Simulation summary

When NbVW2 in Fm-3m is calculated with r2SCAN, the formation enthalpy is -0.01 eV atom⁻¹.
When AgNiAsO4 in R-3 is calculated with r2SCAN, the formation enthalpy is -1.07 eV atom⁻¹.
We ran r2SCAN on GeLi2O3 in Pnma and found that its formation enthalpy is -2.12 eV atom⁻¹.
We ran PBE on GdSi2Ti in Pmn2_1 and found that its formation enthalpy is -0.70 eV atom⁻¹.
When La2MgO4 in I4/mmm is calculated with r2SCAN, the formation enthalpy is -3.35 eV atom⁻¹.
When CsNiO2 in Cmce is calculated with r2SCAN, the formation enthalpy is -1.26 eV atom⁻¹.
We ran r2SCAN on BaCd2Eu in Fm-3m and found that its formation enthalpy is -0.33 eV atom⁻¹.
We ran r2SCAN on As4Mo5 in I4/m and found that its formation enthalpy is -0.32 eV atom⁻¹.
We ran r2SCAN+U on Ba2NiO6W in I4/mmm (no spin) and found that its formation enthalpy is -2.46 eV atom⁻¹.
We ran r2SCAN+rVV10 on RbSb2O5F in Cm and found that its formation enthalpy is -1.84 eV atom⁻¹.
We ran r2SCAN+U on Fe2MnO6Tc in R3 and found that its formation enthalpy is -1.79 eV atom⁻¹.
When Au3GaNa in Pmn2_1 (no spin) is calculated with r2SCAN, the formation enthalpy is -0.26 eV atom⁻¹.
When O5PV2 in P-1 is calculated with r2SCAN, the formation enthalpy is -2.45 eV atom⁻¹.
We ran PBE on Rb5GdS4 in Pmmn and found that its formation enthalpy is -1.33 eV atom⁻¹.
We ran r2SCAN on CaNi2Si4Y2 in I4_1/amd and found that its formation enthalpy is -0.73 eV atom⁻¹.
We ran r2SCAN+U+rVV10 on LiMnRuCl6 in P312 and found that its formation enthalpy is -1.33 eV atom⁻¹.
We ran r2SCAN on NaCdF3 in Im-3 and found that its formation enthalpy is -2.61 eV atom⁻¹.
When O6Pb2ReTi in C2/m is calculated with r2SCAN+U, the formation enthalpy is -2.01 eV atom⁻¹.
When Ag2MnSe4Sn in Pmn2_1 is calculated with PBE, the formation enthalpy is -0.29 eV atom⁻¹.
When As2CdLaLi in P-3m1 is calculated with r2SCAN, the formation enthalpy is -1.06 eV atom⁻¹.
When MgTlZr2 in P4/mmm is calculated with r2SCAN, the formation enthalpy is -0.12 eV atom⁻¹.
We ran r2SCAN on Fe2H5Y in P4/nmm and found that its formation enthalpy is -0.19 eV atom⁻¹.
When ordered Cs0.2Rb0.8F in R-3m is calculated with r2SCAN+rVV10, the formation enthalpy is -2.91 eV atom⁻¹.
We ran PBE on LaPPt in I4_1md and found that its formation enthalpy is -1.40 eV atom⁻¹.